Pt3Ni5 (Cmmm), neutral Pt vacancy (next to 10 Ni and 2 Pt), 32-atom cell by PBEsol -> electronic density of states near the Fermi level (within about 0.4 eV) 1.504 states/eV per atom, degree of spin polarisation around E_F -45.76 %, M_tot per cell 17.21 μB, highest spin magnetic moment among all atomic sites 0.775 μB
CoNiAl (I4₁md, No. 109), point defect Ge_Al (next to 2 Al, 6 Co and 4 Ni), 12.5% Ge by r2SCAN -> electronic density of states near the Fermi level (within about 0.4 eV) 0.608 states/eV per atom, degree of spin polarisation around E_F -34.33 %, M_tot per cell 13.4 μB, highest spin magnetic moment among all atomic sites 1.757 μB
Y₃GaN (Cmcm, No. 63), point defect V_Y× (14-fold site), 30-atom cell by MS0 -> electronic density of states near the Fermi level (within about 0.4 eV) 0.620 states/eV per atom
β-Hg (I4/mmm), neutral H interstitial, 32-atom cell by r2SCAN (remark: doubtful: it relaxed to a cell whose proportions differ from the given one's by over 8%) -> electronic density of states near the Fermi level (within about 0.4 eV) 0.162 states/eV per atom
GdAgSi (P6̄2m, No. 189) by HSE06 -> electronic density of states near the Fermi level (within about 0.4 eV) 0.144 states/eV per atom, degree of spin polarisation around E_F 1.81 %, highest spin magnetic moment among all atomic sites 7.087 μB
Ba₂Sr₃Al₅Sn (P6̄m2, No. 187), point defect Cd_Al (3-fold site), 1 in 20 by LDA (remark: doubtful) -> electronic density of states near the Fermi level (within about 0.4 eV) 0.433 states/eV per atom
MgAg₂TeSe₄ (Imma, No. 74), point defect V_Mg×, 32-atom cell by HSE06 -> electronic density of states near the Fermi level (within about 0.4 eV) 0.161 states/eV per atom
Ge₅Se₆ (C2/m, No. 12), point defect V_Ge× (site 3 of 3), 33-atom cell by SG4 -> electronic density of states near the Fermi level (within about 0.4 eV) 0.438 states/eV per atom
CuAu₁₁Si₂ (Cm, No. 8), far pair by r²SCAN+SOC -> electronic density of states near the Fermi level (within about 0.4 eV) 0.309 states/eV per atom
CuGa5O8 (F-43m), neutral Ga vacancy (6-fold site), 28-atom cell by r2SCAN -> electronic density of states near the Fermi level (within about 0.4 eV) 0.144 states/eV per atom, degree of spin polarisation around E_F -91.25 %, M_tot per cell 3 μB, highest spin magnetic moment among all atomic sites 0.825 μB
Mn4CrO8 (C2/m) by r2SCAN (remark: not the ground state) -> electronic density of states near the Fermi level (within about 0.4 eV) 0.185 states/eV per atom, degree of spin polarisation around E_F 13.20 %, highest spin magnetic moment among all atomic sites 4.243 μB
YNiAl₅ (P4/mmm, No. 123), point defect Hf_Y, 1 in 4 by r²SCAN+SOC -> electronic density of states near the Fermi level (within about 0.4 eV) 0.297 states/eV per atom
B11 TiAu (P4/nmm), Pt substituting for Ti, 1 in 16 by HSE06 -> electronic density of states near the Fermi level (within about 0.4 eV) 0.424 states/eV per atom
MnFe₂Ni₉ (Cmmm, No. 65), point defect Ag_Ni (site 4 of 4), 11.1% Ag by PBEsol -> electronic density of states near the Fermi level (within about 0.4 eV) 0.814 states/eV per atom, degree of spin polarisation around E_F -43.01 %, M_tot per cell 13.89 μB, highest spin magnetic moment among all atomic sites 3.403 μB
LuPtAl (Pnma, No. 62), point defect Cᵢ×, 24-atom cell by PBEsol -> electronic density of states near the Fermi level (within about 0.4 eV) 0.459 states/eV per atom
ScNi₂Zn₁₀ (P1̄, No. 2) by HSE06 -> electronic density of states near the Fermi level (within about 0.4 eV) 0.331 states/eV per atom
Ca₃Au₈Si₃ (P1̄, No. 2), point defect Pd_Au (site 4 of 4), 1 in 16 by r2SCAN -> electronic density of states near the Fermi level (within about 0.4 eV) 0.349 states/eV per atom
In₂GaTe₂Se (C2, No. 5), point defect Cl_Se, 1 in 5 by HSE06 -> electronic density of states near the Fermi level (within about 0.4 eV) 0.279 states/eV per atom
Sr₂Pd₄PAs₃ (P4̄m2, No. 115) by vdW-DF2 -> electronic density of states near the Fermi level (within about 0.4 eV) 0.562 states/eV per atom
SnZnGe2O6 (R3), neutral O vacancy (2-fold site), 40-atom cell by HSE06 -> electronic density of states near the Fermi level (within about 0.4 eV) 0.000 states/eV per atom
AlB2-type TiB₂, point defect Se_B, 1 in 16 by r2SCAN -> electronic density of states near the Fermi level (within about 0.4 eV) 0.281 states/eV per atom
Eu₂PBr (R3̄m, No. 166) by r2SCAN -> electronic density of states near the Fermi level (within about 0.4 eV) 3.317 states/eV per atom, degree of spin polarisation around E_F 98.86 %, highest spin magnetic moment among all atomic sites 6.542 μB
L12 CrPt₃, point defect Ag_Cr, 1 in 8 by HSE06 -> electronic density of states near the Fermi level (within about 0.4 eV) 0.769 states/eV per atom, degree of spin polarisation around E_F 25.51 %, highest spin magnetic moment among all atomic sites 3.434 μB
Nb₃Zn (Pm3̄n, No. 223) by r²SCAN+SOC -> electronic density of states near the Fermi level (within about 0.4 eV) 1.192 states/eV per atom